rhombohedral lithium hafnium tungsten oxide Li2HfWO6 in R-3; HSE06; Debye characteristic temperature from elastic data 543.9 K
tetragonal magnesium indium telluride MgIn2Te4 in I4/m; PBEsol; Debye characteristic temperature from elastic data 151.5 K
AgAuSn in F-43m; PBEsol; Debye characteristic temperature from elastic data 96.63 K
orthorhombic palladium silicide PdSi2 in Pnnm; PBEsol; Debye characteristic temperature from elastic data 415.2 K
cubic Be4Se3O in P-43m; GFN1-xTB (tight binding); Debye characteristic temperature from elastic data 537.8 K
tetragonal strontium aluminum tantalum oxide Sr2AlTaO6 in P4/mmm; PBEsol; Debye characteristic temperature from elastic data 609.0 K
tetragonal lanthanum silver silicide LaAg3Si in I4mm; PBEsol; Debye characteristic temperature from elastic data 199.6 K
orthorhombic TiSi3O8 in Cmmm; PBEsol; Debye characteristic temperature from elastic data 1033 K